{"compound": "zinc-blende ZnS", "space_group": "F-43m", "system": "Cl on S's site next to a vacancy of Zn", "method": "DFT-HSE06", "remark": "the host may rearrange around Cl_S–v_Zn(+1)", "association energy ((Cl_S–V_Zn)⁺¹ from Cl_S⁺¹ + V_Zn⁰, positive if bound) [eV]": 0.82}
{"compound": "HfO2", "space_group": "Pca21", "system": "Mg on Hf's site next to Zr on Hf's site", "method": "DFT-HSE06", "remark": "the host may rearrange around Mg_Hf–Zr_Hf(+1); the host may rearrange around Mg_Hf(+1)", "association energy (Fermi level at the host's own trapped hole's level, positive if bound) [eV]": 0.48}
{"compound": "α-quartz GeO2", "space_group": "P3121", "system": "F on O's site next to Si on Ge's site", "method": "DFT-r2SCAN", "remark": "F_O–Si_Ge(-1) has rearranged away from the named sites", "association energy ((F_O–Si_Ge)⁻¹ from F_O⁻¹ + Si_Ge⁰, positive if bound) [eV]": -0.38}
{"compound": "zinc-blende InP", "space_group": "F-43m", "system": "C on P's site next to interstitial H", "method": "DFT-HSE06", "association energy ((C_P–Hᵢ)⁰ from C_P⁻¹ + Hᵢ⁺¹, positive if bound) [eV]": 1.37}
{"compound": "monoclinic ZrO2", "space_group": "P21/c", "system": "Ti on Zr's site next to Y on Zr's site", "method": "PBE0", "remark": "the host may rearrange around Ti_Zr–Y_Zr(+1)", "association energy ((Ti_Zr–Y_Zr)⁺¹ from Ti_Zr⁺¹ + Y_Zr⁰, positive if bound) [eV]": 0.35}
{"compound": "AlAs", "system": "defect pair of As-site O and Al-site Si", "method": "DFT-HSE06", "association energy ((O_As–Si_Al)⁺² from O_As⁺¹ + Si_Al⁺¹, positive if bound) [eV]": -0.73, "association energy ((O_As–Si_Al)⁺¹ from O_As⁰ + Si_Al⁺¹, positive if bound) [eV]": 0.39, "association energy ((O_As–Si_Al)⁰ from O_As⁻¹ + Si_Al⁺¹, positive if bound) [eV]": 1.14}
{"compound": "Si", "system": "defect pair of a substitutional Sn dopant and Na at an interstitial site", "method": "DFT-HSE06", "association energy ((Sn_Si–Naᵢ)⁺¹ from Sn_Si⁰ + Naᵢ⁺¹, positive if bound) [eV]": 0.11}
{"compound": "ordered Hf₀.₅Zr₀.₅O₂", "space_group": "Pc", "system": "defect pair of Hf-site La and Hf-site Si, ordered arrangement of the alloy atoms", "method": "DFT-HSE06", "association energy ((La_Hf–Si_Hf)⁰ from La_Hf⁻¹ + Si_Hf⁺¹, positive if bound) [eV]": 0.69}
{"compound": "ZnSe", "system": "defect pair of Zn-site In and Se-site N", "method": "DFT-HSE06", "association energy ((In_Zn–N_Se)⁰ from In_Zn⁺¹ + N_Se⁻¹, positive if bound) [eV]": 0.67}
{"compound": "wurtzite GaN", "space_group": "P63mc", "system": "C on N's site next to Mn on Ga's site", "method": "DFT-HSE06", "association energy (EF = Ev + Eg/2, positive if bound) [eV]": 0.53, "association energy (n-type limit, EF = Ec, positive if bound) [eV]": -0.96, "association energy (neutral pair from neutral constituents, positive if bound) [eV]": 1.34}
{"compound": "zircon-type ZrSiO₄", "system": "defect pair of O-site F and a missing O atom", "method": "DFT-HSE06", "association energy ((F_O–V_O)⁺³ from F_O⁺¹ + V_O⁺², positive if bound) [eV]": 0.32, "association energy ((F_O–V_O)⁺¹ from F_O⁺¹ + V_O⁰, positive if bound) [eV]": 0.43}
{"compound": "cubic CaF₂", "system": "defect pair of F-site O and a F self-interstitial", "method": "DFT-HSE06", "remark": "O_F–F_i(-2) is lower with its parts further apart", "association energy (n-type limit, EF = Ec, positive if bound) [eV]": -0.43}
{"compound": "ZnO", "system": "defect pair of Zn-site Cu and Zn-site Ga", "method": "PBE0", "association energy ((Cu_Zn–Ga_Zn)⁺¹ from Cu_Zn⁰ + Ga_Zn⁺¹, positive if bound) [eV]": 0.08}
{"compound": "CdTe", "system": "defect pair of Te-site As and H at an interstitial site", "method": "DFT-r2SCAN", "association energy ((As_Te–Hᵢ)⁰ from As_Te⁻¹ + Hᵢ⁺¹, positive if bound) [eV]": 1.11}
{"compound": "hexagonal BN", "system": "defect pair of B-site Al and antisite N on the B sublattice", "method": "DFT-HSE06", "remark": "some electrons of Al_B–N_B(-2) may be the host's own; the host may rearrange around Al_B–N_B(-2); some electrons of Al_B(-2) may be the host's own; the host may rearrange around N_B(-1)", "association energy (n-type limit, EF = Ec, positive if bound) [eV]": 0.53}
{"compound": "sinoite (Si₂N₂O)", "system": "defect pair of Si-site B and a missing N atom", "method": "DFT-r2SCAN", "remark": "B_Si–v_N(+2) can rearrange into a lower defect; B_Si–v_N can rearrange into a lower defect; v_N can rearrange into a lower defect", "association energy ((B_Si–V_N)⁺² from B_Si⁺¹ + V_N⁺¹, positive if bound) [eV]": 3.12}